Computed values

compound & space group & case & method & remark & result & measured \\
\hline
Mn4HgPb & P-6m2 & +1.2% biaxial strain in the (10-10) plane & GGA-PBEsol & doubtful & elastic strain energy 1.884 meV atom⁻¹ & - \\
SrZnSi3 & I4mm & - & GGA-PBE & - & elastic stiffness c33 127.3 GPa; elastic stiffness c44 50.61 GPa; Poisson's ratio νH in the Hill approximation 0.289; longitudinal wave velocity of the polycrystalline aggregate 5.210 km s⁻¹; speed of sound (shear waves, polycrystal) 2.836 km s⁻¹; Debye temperature from elastic wave velocities 349.1 K & - \\
gallium phosphide (GaP) & F-43m & cell parameters taken from InP & GGA-PBE & doubtful & longitudinal wave velocity of the polycrystalline aggregate 4.548 km s⁻¹; speed of sound (shear waves, polycrystal) 3.217 km s⁻¹; Debye temperature from elastic wave velocities 348.8 K & unstrained GaP (sphalerite, F-43m): Debye temperature 446 K \\
purple gold (AuAl2) & - & uniaxially strained by +0.75% along [001] & EAM (force field) & without LO-TO splitting & ω_max(Γ) 194 cm^-1 & - \\
RbTe2Se6 & R-3m & under an applied pressure of 2 GPa & r2SCAN+D3(BJ) & - & calculated band-gap energy 0.00 eV & - \\
CoNbS4 & - & sheet, +0.5% uniaxial strain along a shortest lattice vector & GGA-PBE & - & CBM depth below vacuum 5.24 eV & - \\
AuInSn3 & Cc & - & r2SCAN meta-GGA & - & electronic DOS in a window of about ±0.2 eV centered on the Fermi energy 0.355 states/eV per atom & - \\
Sn4S5Se3 & Cm & - & GGA-PBE & - & effective mass of electrons 0.40 m₀ & - \\